DFT results

compound & system & theory & remark & result \\
\hline
O-vacancy defect near the SiO$_{2}$/Si(001) interface, structure 3 & 5.7 Å into the amorphous SiO2 from interface 1, total charge 0, reaction: Si-Si + a free H atom → Si• + H-Si, or a bridge of H & DFT-r2SCAN & one path at one site in one model; the start is hardly a minimum; not checked against measurements & forward reaction barrier 0.00 eV; reaction energy -1.76 eV \\
regular O atom near the interface of Al2O3 on cation-terminated In0.5Ga0.5As(001) & 0.5 Å into the amorphous Al2O3 from interface 1, the upper cation-terminated (001) face of In0.5Ga0.5As against Al2O3, total charge +1, reaction: H in a bond of the channel → H on the interface's O & HISS & one path at one site in one model; the bonds that change differ from those named; not checked against measurements & forward reaction barrier 1.01 eV \\